We ran DFT-HSE06 on the (100) surface of Pd5In2Ge [Pbam] (14.0 Å film) and found that its calculated bandgap is 0.00 eV. When a neutral Se-on-Cu antisite in a sheet of CuBiSeTe (32-atom cell) is calculated with DFT-r2SCAN, the vertical height h between the lowest and highest atoms is 11.23 Å, the average displacement of first-nearest-neighbor atoms away from the defect site is 0.159 Å and the largest displacement of a host atom is 0.361 Å. We ran MS0 on Al₂Si₂O₇ [P2₁/c, #14] (remark: doubtful) and found that its harmonic mean of the directional hole effective masses is 3.208 m0. When Sn₂HfMg (10-10) [R-3m, #166] (8.6 Å film) is calculated with DFT-HSE06, the E_vac − E_F is 3.79 eV.